{"formula": "ZrMn6Fe2Sn4", "sg": "P6/mmm", "xc": "r2SCAN meta-GGA", "density [g/cc]": 7.31, "formation energy with respect to competing phases [meV/atom]": 163, "cohesive energy E_c [eV per atom]": 3.62, "DOS at E_F [per eV per atom]": 0.48}
{"formula": "In4P2S3", "sg": "Imm2", "xc": "r2SCAN meta-GGA", "ΔH_f [eV per atom]": -0.56}
{"formula": "IrRhO4", "sg": "P2_1/c", "xc": "r2SCAN meta-GGA", "magnetization M [μB/atom]": 0.00}
{"formula": "TlAg5Se3", "sg": "Cmcm", "xc": "DFT (PBE)", "computed E_gap [eV]": 0.18}